Computed values

[HSE06] oxygen vacancy near the a-Al2O3/β-Ga2O3(-201) interface, 6.0 Å into the β-Ga2O3 from interface 2, at a site bonded to 4 Ga (remark: one site in one model; a metastable level; this method missed its lab check): vertical level above valence band of β-Ga2O3 (charge +1 to +2) = 2.95 eV, relaxation energy after the vertical transition (charge +1 to +2) = 1.13 eV, mass-weighted displacement ΔQ between the charge states (+2/+1) = 3.0 amu^½ Å
[HSE06 on r2SCAN geometries] GaN (P6_3mc), Ni on Ga's site at the threading screw (c-type) dislocation, [0001] Burgers vector, [0001] line, energetically preferred core among those found, defect–defect distance along the line 10.4 Å (remark: the same calculation in r2SCAN missed its lab check in Si): binding energy to the dislocation (positive if they attract, Fermi level 1.36 eV above the valence band) = 2.67 eV, binding energy to the dislocation (positive if they attract, Fermi level 3.07 eV above the valence band) = 1.49 eV
[scalar-relativistic MP2] isolated neutral N–Ti atom pair, head-on impact, CM-frame energies, lowest electronic state obtained (remark: not checked against measurements): distance of closest approach (at 1 eV) = 1.187 Å, distance of closest approach (at 3 eV) = 1.148 Å, distance of closest approach (at 10 eV) = 1.052 Å, distance of closest approach (at 30 eV) = 0.909 Å, distance of closest approach (at 100 eV) = 0.722 Å, distance of closest approach (at 300 eV) = 0.542 Å
[harmonic transition-state theory on optB88-vdW//rev-vdW-DF2] CCCHCHCC* → CHCHCC* + C2* on Mo(111) (remark: the same calculation in rev-vdW-DF2 missed its lab check on barriers): log10 of the forward rate constant in s⁻¹ (200 °C) = -0.3, log10 of the forward rate constant in s⁻¹ (300 °C) = 2.0, log10 of the forward rate constant in s⁻¹ (400 °C) = 3.7, log10 of the backward rate constant in s⁻¹ (300 °C, per site at unit coverages) = 1.2